r2SCAN predicts that the (0001) face of CeCo3B2 in No. 191 (outermost layer 3 Co, subsurface CeB2) has a work function φ of 4.61 eV.
r2SCAN predicts that the (101) surface of Ca2Mn3CuGe4 in P-4m2 (ending in half a plane of Ca over MnCu) has a work function φ of 3.02 eV.
r2SCAN gives the (001) face of BaLa2Ta2N6 in No. 139 (outermost layer half a plane of Ba, subsurface 2 N) a work function φ of 0.98 eV.
r2SCAN predicts that the (100) surface of Ni2CuZn3 in P4/mmm (ending in half a plane of Zn over Ni2Cu) has a work function φ of 4.28 eV.
r2SCAN gives the (111) face of AuCu3-type YIn3 (outermost layer YIn3, subsurface YIn3) a work function φ of 4.00 eV.
r2SCAN predicts that the (001) surface of Ni3Bi2S2 in C2/m (ending in NiS2 over Bi) has a work function φ of 4.46 eV.
r2SCAN predicts that the (101) face of Ca5Au3 in No. 140 (outermost layer Ca, subsurface Ca and Au) has a work function φ of 2.73 eV.
r2SCAN+rVV10 predicts that the (2-1-12) face of Ni2RhTe6 in No. 162 (outermost layer 3 Te, subsurface Ni2Rh) has a work function φ of 5.06 eV.
r2SCAN predicts that the (101) surface of Pd3Pt2Ag in P4/mmm (ending in Pd (out of PdPt) over Pt (out of PdPt) and PdAg) has a work function φ of 4.97 eV.
r2SCAN predicts that the (011) face of CuRhSnS4 in No. 74 (outermost layer half a plane of Sn, subsurface Cu) has a work function φ of 5.21 eV.
r2SCAN gives the (111) face of Sc3MgO in No. 221 (outermost layer half a plane of O, subsurface Sc3Mg) a work function φ of 4.06 eV.
r2SCAN predicts that the (001) face of Dy2NiSn6 in No. 65 (outermost layer NiSn4, subsurface Dy2Sn2) has a work function φ of 4.63 eV.